Calculated properties

[DFT-r2SCAN] ScZrP2 [I41/amd], (100) surface: surface energy = 0.83 J/m2
[DFT-r2SCAN] cubic Nb₈K₇O₂₄ [Pm3̄m, No. 221], (211) slab: surface energy = 0.89 J/m2
[DFT-r2SCAN] tetragonal Nb₄N₅ [I4/m, No. 87], (100) slab: surface energy = 1.73 J/m2
[DFT-r2SCAN] monoclinic ZrCu₂Se₃ [C2/m, No. 12], (100) slab: surface energy = 0.31 J/m2
[DFT-r2SCAN] tetragonal Hf₃Sc₄N₈ [I4/mmm, No. 139], (001) slab: surface energy = 1.22 J/m2
[r²SCAN+rVV10] monoclinic BiLuLi₂Te₄ [P2/m, No. 10], (111) slab: surface energy = 0.44 J/m2
[DFT-r2SCAN] tetragonal YNaCs₂Br₆ [I4/m, No. 87], (110) slab: surface energy = 0.20 J/m2
[r²SCAN+rVV10] In3AsSe3 [Cm], (001) surface (remark: may be polar): surface energy = 0.62 J/m2
[r²SCAN+rVV10] tetragonal ordered HfPtSn₀.₅Ge₀.₅ [P4̄m2, No. 115], (201) slab (remark: may be polar): surface energy = 2.23 J/m2
[DFT-r2SCAN] triclinic Cd₅Mg₁₇CuTlS₂₄ [P1, No. 1], (101) slab: surface energy = 0.59 J/m2
[DFT-PBEsol] Y2Ni [P3m1], (0001) surface, no spin: surface energy = 1.09 J/m2
[DFT-r2SCAN] orthorhombic AuCuTi₂Si₂ [Immm, No. 71], (001) slab: surface energy = 1.63 J/m2
[DFT-r2SCAN] Be4Si3BC3N [P63mc], (10-11) surface (remark: may be polar): surface energy = 2.27 J/m2
[DFT-r2SCAN] orthorhombic MgSb₂S₄ [Pnma, No. 62], (001) slab, another termination: surface energy = 0.28 J/m2
[DFT-r2SCAN] trigonal ScBe₄Te₆ [P3̄m1, No. 164], (011̄3) slab: surface energy = 0.26 J/m2
[DFT-r2SCAN] NiCu2Zn2 [I4/mmm], (001) surface, no spin: surface energy = 1.48 J/m2
[r²SCAN+U] tetragonal VTiMgO₄ [P4₁22, No. 91], (110) slab: surface energy = 1.33 J/m2
[r²SCAN+rVV10] monoclinic MgCu₂Cs₂I₆ [P2₁/m, No. 11], (102) slab: surface energy = 0.20 J/m2
[r²SCAN+U] beta-MoO3 [P21/c], (10-2) surface: surface energy = 0.32 J/m2
[r²SCAN+rVV10] InBi [F-43m], (331) surface: surface energy = 0.52 J/m2
[DFT-r2SCAN] monoclinic Mo₅TaN₉ [Cm, No. 8], (023) slab: surface energy = 2.02 J/m2
[r²SCAN+rVV10] triclinic SF₈ [P1̄, No. 2], (11̄1) slab: surface energy = 0.08 J/m2
[DFT-r2SCAN] rhombohedral Au₂TbCa₃As₄ [R3̄m, No. 166], (101̄4) slab: surface energy = 0.80 J/m2
[r²SCAN+rVV10] Cs3Ga7Ge6As4 [F-43m], (311) surface: surface energy = 0.76 J/m2
[DFT-r2SCAN] Ga5Al3GeO14 [Cm], (010) surface: surface energy = 1.87 J/m2
[r²SCAN+rVV10] monoclinic RhY₃C₄ [C2/m, No. 12], (111) slab: surface energy = 1.12 J/m2
[DFT-r2SCAN] hexagonal Nd₃NaSiS₇ [P6₃, No. 173], (101̄0) slab, another termination: surface energy = 0.70 J/m2
[DFT-r2SCAN] orthorhombic AuBa₃O₄ [Pmma, No. 51], (101) slab (remark: may be polar): surface energy = 0.73 J/m2
[r²SCAN+rVV10] orthorhombic copper gallium telluride [Pna2₁, No. 33], (110) slab: surface energy = 0.50 J/m2
[r²SCAN+rVV10] orthorhombic VCuK₂Se₄ [Fddd, No. 70], (001) slab: surface energy = 0.21 J/m2
[DFT-r2SCAN] monoclinic PbBaSe₂ [C2/c, No. 15], (111) slab: surface energy = 0.35 J/m2
[DFT-r2SCAN] monoclinic W₁₁TaTi₈N₂₀ [Pm, No. 6], (001) slab: surface energy = 2.59 J/m2